Computed values

At the RPBE//rev-vdW-DF2 level, N2H4* → NH2NH* + H* on Cp-precovered Rh(111) (1.3 Cp/nm²) (1.57 nm² cell) shows a reaction barrier measured from the adsorbed reactant of 0.78 eV and a reverse barrier height, Eb,rev, from products at infinite separation on the surface of 1.07 eV. At the optB88-vdW//rev-vdW-DF2 level, the reaction Ru(chd)(CO)3* → Ru(cyclo[CH2CHCHCHCHCH])(CO)3* + H* on Ru(10-15) (chd: 1,3-cyclohexadiene) (remark: the same calculation in rev-vdW-DF2 missed its lab check; the barrier may be far too high, as the path may not begin at the reactant's lowest pose; it probably has a faster way to split) shows a reaction barrier measured from the adsorbed reactant of 1.37 eV. At the RPBE//rev-vdW-DF2 level, the reaction NH3* → NH2* + H* on Ir(111) precovered with 9.7 O per nm² (1.03 nm² cell) (remark: the layer rearranges into a higher form than its reference, and a lower one may exist; the barrier may be too high, as the path starts above the reactants' lowest state; the search may have missed a lower arrangement of the layer) shows a reaction barrier measured from the adsorbed reactant of 1.97 eV and a reverse barrier height, Eb,rev, from products at infinite separation on the surface of 0.30 eV.